Simulation summary

[harmonic transition-state theory on RPBE//rev-vdW-DF2] ring → chain transition of a C6 cluster adsorbed on the aluminum-terminated (110) face of Al₃Ti, chain-C6: a chain of bare carbon atoms, ring-C6: a ring of bare carbon atoms (remark: the surface itself rearranges): log10 of the forward rate constant in s⁻¹ at 200 °C = 7.1, log10 of the forward rate constant in s⁻¹ at 300 °C = 8.3, log10 of the forward rate constant in s⁻¹ at 400 °C = 9.1, lg(k_rev/s⁻¹) at 300 °C = -0.1
[r²SCAN] zinc-blende SiGe, O interstitial neighboring a substitutional P impurity at the Ge site (Oᵢ–P_Ge), ordered alloy, lowest-energy configuration for each charge state (remark: not checked against measurements): (+1/-1) thermodynamic transition level above the valence band edge = 0.70 eV, pressure derivative of the (+1/-1) level position above the valence-band maximum = -23 meV/GPa, d(E_C − E_T)/dp, +1/-1 level = 6 meV/GPa
[binary-encounter-Bethe (BEB) theory on Hartree-Fock orbitals with an ωB97M-V threshold] gaseous GeH2I, name: iodogermyl radical (remark: not checked against measurements): total electron impact ionisation cross-section at 70 eV = 9.60 Å², total electron impact ionisation cross-section at 100 eV = 8.70 Å², total electron impact ionisation cross-section at 200 eV = 6.24 Å², total electron impact ionisation cross-section at 500 eV = 3.39 Å², total electron impact ionisation cross-section at 1000 eV = 1.99 Å²
[PBEsol on rescaled r²SCAN geometries (VASP)] cubic indium antimonide (InSb) (space group #216), vacancy on the Sb sublattice at the (111) intrinsic SF, q = +1 (remark: not checked against measurements; the reference site may not be converged; uncertain by about 0.005 eV from the potential step across the fault): dopant segregation energy at the site closest to the fault plane, taken from the side of the polar fault with the lower dopant energy, negative values meaning segregation is favored = -0.056 eV
[scalar-relativistic Hartree-Fock] isolated Al⁰–P⁰ atom pair, lowest state identified, atoms colliding head-on, vs. initial relative kinetic energy (remark: not checked against measurements): turning-point distance for a collision energy of 1000 eV = 0.392 Å, turning-point distance for a collision energy of 3000 eV = 0.2384 Å
[HSE06 ΔSCF on r²SCAN+rVV10 geometries] α-cristobalite SiO₂(101) slab with single (Q3) silanols at a coverage of 4.9 nm⁻², C atom (in C6H19N3Sb; bonded to 3 H and N; C-N 1.48 Å; one of 2 alike) of reacted Sb(NMe2)3 (turned into C6H19N3Sb (with H from the slab, on O)), adsorbate coverage of 0.61 per nm² (remark: not checked against measurements; other products may be lower; less sure, as electrons probably drifted into a level that the hole pulls down): core-level C 1s binding-energy shift (relative to C bonded to 3 H and N in gaseous Sb(NMe2)3) = 0.76 eV
[HSE06-D3(BJ)//r²SCAN+rVV10] amorphous HfO₂ with 6.7 OH per 100 Å² of surface, reaction SiMe3(NHSiMe3) → SiMe3* + NHSiMe3* (SiMe3(NHSiMe3) = hexamethyldisilazane), in-plane cell area 1.19 nm² (remark: not checked against measurements; a product has no bond to the surface, and might desorb; one patch of a glass that a learned potential made): adsorbed-product state energy with respect to the isolated reactants = -1.15 eV
[PBEsol ΔSCF on r²SCAN+rVV10 geometries] clean (0001) face of Al₂O₃ in the alpha phase, F atom (bonded to Cl, and to Al of the surface) of intact adsorbed ClF3, adsorbate coverage of 0.73 per nm² (remark: not checked against measurements; at best metastable, as a reacted form is lower; less sure, as electrons probably drifted into a level that the hole pulls down): F 1s XPS chemical shift with respect to the F atom of gas-phase ClF₃ that is bound to Cl and lies 1.71 Å from its non-hydrogen neighbour = -1.21 eV
[rev-vdW-DF2] the reaction Zn(hfac)* → Zn* + hfac* on Rh(111), hfac: hexafluoroacetylacetonate (remark: this method puts whole depositions too far uphill): ΔE of reaction with adsorbates at infinite separation = 0.06 eV
[r²SCAN-D4//ωB97X-D3(BJ)] the gas-phase dissociative electron attachment e⁻ + dmae → (CH3)2NCH2CH2⁻ + O, parent molecule: 2-dimethylaminoethoxyl radical (remark: not checked against measurements): thermodynamic threshold (T = 0 K) = 4.13 eV
[RPBE] S at the coincidence interface of Cu(111) with Si-terminated 3C-SiC(111), one solute atom per 0.72 nm², matched at 13:9 surface cells, rotated by 13.9°, SiC strained by -1.4% and -1.4% (remark: the same calculation in r2SCAN missed its lab check; an idealized interface, with no sites tried inside the SiC; the conductor would break within itself first): Rice-Wang change in cleavage work per impurity atom (negative when embrittling), impurity left on the Cu side of the cleaved interface = -0.73 eV
[DD-r²SCAN] β-silicon nitride, O interstitial neighboring a substitutional Al impurity at the Si site (Oᵢ–Al_Si), lowest-energy configuration for each charge state (remark: not checked against measurements): relaxation volume (charge state -1, electron reservoir at the VBM) = 6.5 Å3, Ω_rel for q = -1 with E_F at the conduction-band minimum = 4.3 Å3, slope of defect formation energy vs. (001) biaxial tensile strain, charge state -1, Fermi level at VBM = -122 meV/%, strain sensitivity of the defect formation energy under [100] uniaxial tensile stress, signed minimum over orientations (q = -1, Fermi level at VBM) = -88 meV/%, formation energy change per unit tensile strain under [100] uniaxial stress, highest value over orientations, q = -1, E_F at the valence band maximum = -8 meV/%